When a neutral vacancy on the Cl sublattice (VCl) in a sheet of As1 Cl1 Se1 (36-atom supercell) is calculated with HSE06, the calculated largest eigenvalue gap in the neighborhood of the Fermi level is 1.242 eV and the largest local spin magnetic moment μ_spin is 0.088 μ_B.